Calculated properties

amorphous-phase InGaZnO4, Zn atom (bonded to 4 O; 3.94 Å from the defect) at an O vacancy (charge +2; the missing O was bonded to 1 Ga and 2 Zn; nearest metals Zn at 2.2 Å, Ga at 2.5 Å, Zn at 2.8 Å, Ga at 3.1 Å and Ga at 3.5 Å) / DFT (r2SCAN) (remark: such values missed their lab check; a learned potential made the glass) / quadrupole coupling C_Q of ⁶⁷Zn 32.0 MHz / field-gradient asymmetry η 0.17
gaseous GaMe(OH)2, name: dihydroxo(methyl)gallium / binary-encounter-Bethe (BEB) theory on Hartree-Fock orbitals with an ωB97M-V threshold (remark: not checked against measurements) / electron-impact ionization rate coefficient (Maxwellian electrons, kT = 2 eV) 9.3e-17 m³/s / electron-impact ionization rate coefficient (Maxwellian electrons, kT = 3 eV) 1e-15 m³/s / electron-impact ionization rate coefficient (Maxwellian electrons, kT = 5 eV) 8.3e-15 m³/s / electron-impact ionization rate coefficient (Maxwellian electrons, kT = 10 eV) 5.1e-14 m³/s
gas-phase dissociative ionization e⁻ + Mo(MeCp) → Mo⁺ + MeCp + 2 e⁻ / CCSD(T)//ωB97X-D3(BJ) (remark: not checked against measurements) / thermochemical threshold energy at 0 K 9.36 eV
isolated Mo adatom on the bare GaAs(110) surface, with any surface reaction taken into account / rev-vdW-DF2 (remark: the same calculation in r2SCAN+rVV10 missed its lab check; it reacts with the surface, and a lower structure may well be missing) / binding energy against the free atom (positive if bound) 3.42 eV
pair of neutral Co and Kr atoms in vacuum, lowest-energy electronic solution found, head-on encounter, energy as ECM / scalar-relativistic LDA (remark: not checked against measurements) / distance of closest approach (at 1000 eV) 0.576 Å / distance of closest approach (at 3000 eV) 0.3995 Å
gas-phase abstraction Ru(cymene)(chd) + OH → Ru(cyclo[C(CH(CH3)2)CHCHC(CH2)CHCH])(chd) + H2O, chd: 1,3-cyclohexadiene, cymene: p-cymene / PW6B95-D3(BJ)//ωB97X-D3(BJ) (remark: the same calculation in ωB97M-V missed its lab check on activation energies) / activation enthalpy at 298 K (from separated reactants, doublet path) -58.9 kJ/mol
the gas-phase dissociative ionization e⁻ + MoCl2(NCMe)2 → MoCl2(NCMe) + MeCN⁺ + 2 e⁻, NCMe: acetonitrile / PBE0-D3(BJ)//ωB97X-D3(BJ) (remark: not checked against measurements) / thermochemical threshold energy at 0 K 12.45 eV
reaction Al(CH3CH(CH2)CH3)3Cl* → Al(CH3CH(CH2)CH3)2Cl* + CH3CH(CH2)CH3* on Al-terminated θ-CuAl2(001) / harmonic transition-state theory on rev-vdW-DF2 (remark: this method missed its lab check on barriers; only an estimate, as no saddle converged) / log10 of the forward rate constant in s⁻¹ (200 °C) 9.4 / log10 of the forward rate constant in s⁻¹ (300 °C) 10.1 / log10 of the forward rate constant in s⁻¹ (400 °C) 10.7 / log10 of the backward rate constant in s⁻¹ (300 °C, per site at unit coverages) 5.6
gas-phase dissociative electron attachment e⁻ + AlCl3(NHMe2) → AlCl2(NHMe2)⁻ + Cl / ωB97M-V//ωB97X-D3(BJ) (remark: not checked against measurements) / thermochemical threshold energy at 0 K 4.03 eV
TiSi(210) surface reaction CH3CH2CH* → CH3CH2C* + H* (Si-terminated slab, cell edges b < c < a) / harmonic transition-state theory on optB88-vdW//rev-vdW-DF2 (remark: the same calculation in rev-vdW-DF2 missed its lab check on barriers) / log10 of the forward rate constant in s⁻¹ (200 °C) 4.3 / log10 of the forward rate constant in s⁻¹ (300 °C) 5.9 / log10 of the forward rate constant in s⁻¹ (400 °C) 7.0 / log10 of the backward rate constant in s⁻¹ (300 °C, per site at unit coverages) 8.4
amorphous InGaO_x (In/Ga = 3/1), O atom (bonded to 3 In and 1 Ga; 3.87 Å from the defect) at interstitial H (charge -1; as a hydroxyl; nearest metals In at 2.5 Å, In at 2.7 Å, In at 2.7 Å, In at 2.7 Å and In at 2.8 Å) / DFT (r2SCAN) (remark: such values missed their lab check; a learned potential made the glass; it may ionize in a larger cell; metals trap two of the electrons, and in HSE06 such forms are almost never as stable as charge +1) / quadrupole coupling C_Q of ¹⁷O -1.65 MHz / field-gradient asymmetry η 0.44
V_O at the 180° domain wall parallel to (100) in the polar orthorhombic Pca2₁ phase of Hf0.5Zr0.5O2, with the tetragonal pattern reversed and the polar layers in register, cations ordered in planes that alternate along c, charge 0, defect at (0.25, 0.75, 0.25) of the non-polar parent's cell, 3-fold O site, one defect per 51 Å² of wall / PBEsol on r2SCAN+rVV10 geometries (remark: not checked against measurements; the two domains differ here, though by symmetry they shouldn't) / size of its energy difference between the two domains 0.053 eV
carbon adatom layer on the silicon-terminated CoSi2(111) surface, 1.12 nm² surface supercell / optB88-vdW//rev-vdW-DF2 (remark: not checked against measurements; the surface itself rearranges; at best metastable in rev-vdW-DF2; may be far too high, as forms that rebuild the surface were set aside) / mean formation energy per adsorbate (11.7 per nm², against CH4(g) and H2(g)) 2.46 eV
adsorbed cyclo-CCCCHCH on the (10-15) surface of ruthenium / rev-vdW-DF2 (remark: this method missed its lab check) / formation energy (against CH4(g) and H2(g)) 5.37 eV
adsorbate-free Ge(100) with buckled Ge-Ge dimers in a p(2×2) arrangement, C atom (in C3H9Si; bonded to 3 H and Si; one of 3 alike) of the adsorbed product of the step SiMe3(NMe2) → SiMe3* + NMe2*, areal coverage of 0.78 per square nanometer / r2SCAN on r2SCAN+rVV10 geometries (remark: the product may have lower forms) / Bader charge of C (ground state) -0.65 e / Bader charge of C (with the core hole, counting its charge) -1.40 e / adsorbate's gain of Bader electrons with the core hole (which overstates the charge transfer) 0.31 / range of the initial-state C 1s shifts over the like atoms (highest less lowest) 0.11 eV
Σ3 (441)/(225)[1-10] asymmetric tilt grain boundary in CsCl-type RuAl / RPBE (remark: not checked against measurements) / grain boundary energy 1.396 J/m²
aqueous cleavage of the Si-O bond of Si(OH)-O at a corner of the prism Si6O9, on the edge between its two triangles, whose other corners bear H (a cluster model of SiO2) by H3PO4, extra explicit waters: 3, etchant: 1 M, mechanism: associative, path: alternative to the lowest found / r2SCAN-D4/SMD//B3LYP-D4 (remark: this method missed its lab check) / Gibbs energy barrier at 25 °C (largest rise from the reactants or any minimum reached first) 81.7 kJ/mol
formation of the TiHCl2⁺/Cl⁻ ion pair in electron collisions with free TiHCl3 molecules / PBE0-D3(BJ)//ωB97X-D3(BJ) (remark: not checked against measurements; a ground state's spin is unsure) / thermochemical threshold energy at 0 K 9.29 eV
the reaction Rh(CH2CHCH2)3* → Rh(CH2CHCH2)2* + CH2CHCH2* on Rh(111) precovered with 5.7 NH per nm², 1.57 nm² cell / optB88-vdW//rev-vdW-DF2 (remark: the same calculation in rev-vdW-DF2 missed its lab check on clean surfaces' barriers; no saddle, and the path may rise further) / energy of the proposed path's top above the adsorbed reactant 0.90 eV
first transition state in the aqueous cleavage of the Si-N bond of Si(NH2)3-NHSiH3 (a cluster model of silicon nitride) by HF with H3O⁺, 3 further explicit waters, etchant at 1 mol/L, its parts already together, associative path; at this point: Si-F forms / B3LYP-D4/C-PCM / Si-N distance (bond to the leaving group) 1.683 Å / magnitude of the imaginary frequency 114 cm-1 / Si-F distance (forming bond) 2.442 Å / angle between the forming bond and the bond to the leaving group 76 degrees
a free-standing (001) film of 6 cation layers cut from polar orthorhombic (Pca21) Hf0.5Zr0.5O2, polar axis c, Hf and Zr in alternate planes, with 1 × (O replaced by N on the positive face and H⁺ added on the negative face) per 26 Å² cell / LDA on r2SCAN+rVV10 geometries (remark: not checked against measurements; sensitive to the arrangement of H) / vacuum level at the polarization's positive face minus that at its negative face 1.46 eV
Ga/Ta co-substituted Pca2₁ Hf0.5Zr0.5O2 (Ga on 6.25% of cation sites, Ta on 6.25% of cation sites), all stresses relaxed to zero, one SQS model Hf14Zr14Ga2Ta2O64, homogeneous (not domain-wall) switching with polar and spacer layers swapped / HSE06 on r2SCAN+rVV10 geometries (remark: another path to the same state is lower) / calculated band gap (at the transition state) 5.7 eV
CH3O_ads → HCHO_ads + H_ads on silicon-terminated TaSi2(10-12) / rev-vdW-DF2 / C-H distance in the transition state (breaking bond) 1.54 Å / magnitude of the transition state's imaginary frequency (rigid slab) 916 cm-1 / net Bader charge on the adsorbate in the transition state -1.21 e / zero-point correction to the forward barrier -0.17 eV
quartz (SiO2) (P3221, no. 154), (Ga(Si)–H(i)) defect complex, total magnetization (μB): 1 for q = -1, 0 for q = -2, metastable minimum for q = -1 / DFT (r2SCAN) (remark: one charge is never the lowest (negative U); the pair isn't bound at some charges; such values missed their lab check) / relaxation energy (charge -1, from the geometry of charge -2) 2.28 eV / relaxation energy (charge -2, from the geometry of charge -1) 2.45 eV
amorphous AlF3, reaction Al(C2H5)2* + F* + Zn(C2H5)2(g) → Al(C2H5)3* + ZnF(C2H5)(g) at a top Al atom (originally bonded to 5 F), 1.39 nm² cell / RPBE//r2SCAN+rVV10 (remark: not checked against measurements; a state may be metastable; one site of one small amorphous model) / reaction energy of the ligand's uptake 2.10 eV
gaseous CFClI2, name: chlorofluorodiiodomethane / ωB97X-D3(BJ) / zero-point energy 0.262 eV / lowest harmonic wavenumber 116 cm-1 / highest harmonic wavenumber 1089 cm-1
shorted metal-insulator-metal capacitor with NiAl(110) electrodes and a wurtzite GaN(0001) dielectric, tFE = 8 cation layers, NiAl (CsCl type) strained to match the FE, single domain, abrupt metal/FE interfaces / r2SCAN+rVV10 (remark: not checked against measurements) / out-of-plane strain in the film's middle (relative to the bulk at the same in-plane lattice) -0.1 % / mean out-of-plane polar cation-anion offset in the bulk 0.64 Å
amorphous InZnO_x (In/Zn = 1/1), O atom (bonded to 2 In and 1 Zn; 3.73 Å from the defect) at an O vacancy holding one H (charge +1; as H on metal; the missing O was bonded to 4 In; nearest metals In at 2.1 Å, In at 2.2 Å, In at 2.2 Å, In at 2.4 Å and Zn at 3.5 Å) / DFT (r2SCAN) (remark: not checked against measurements; a learned potential made the glass; without the cell's charged background, about 0.2 eV higher per unit of positive charge; with the core hole its sign may differ) / initial-state O 1s binding-energy shift (relative to its element's mean in the defect-free film) 0.02 eV / initial-state O 1s binding-energy shift (relative to the same atom without the defect) -0.03 eV
the gas-phase dissociative ionization e⁻ + GaOF → GaO + F⁺ + 2 e⁻ / ωB97M-V//ωB97X-D3(BJ) (remark: not checked against measurements) / thermochemical threshold energy at 0 K 22.00 eV
aqueous cleavage of the Si-Si bond of SiH(OH)-SiH2 in the ring SiH(OH)(SiH2)3 (a cluster model of amorphous silicon) by water, pure water, 3 explicit water molecules added, direct reaction, no adduct formed / PBE0-D3(BJ)/SMD//B3LYP-D4 (remark: this method missed its lab check) / Gibbs energy barrier at 25 °C (largest rise from the reactants or any minimum reached first) 64.8 kJ/mol / log10 of the Eyring rate per bond in s⁻¹ (25 °C, in pure water) 1.4
the aqueous cleavage of the Si-N bond of Si(NH2)3-NHSi(NH2)3 (a cluster model of silicon nitride) by HF2⁻, 3 further explicit waters, etchant at 1 mol/L, associative path / ωB97M-V/C-PCM//B3LYP-D4 (remark: this method missed its lab check; probably overstates the barrier, as another protonated group would leave first; ωB97M-V's Si-N barriers are far below those from measured etch rates) / Gibbs energy barrier at 25 °C (largest rise from the reactants or any minimum reached first) 53.2 kJ/mol / log10 of the Eyring rate per bond in s⁻¹ (25 °C, 1 mol/L of etchant) 3.5
Ti/C co-substituted wurtzite Al0.75Sc0.25N (8.33% of cation sites Ti, 8.33% of anion sites C), zero external stress, random alloy modelled by one Al32Sc12Ti4C4N44 SQS / DFT (PBEsol) (remark: not checked against measurements) / lattice constant a 3.270 Å / lattice constant c 4.933 Å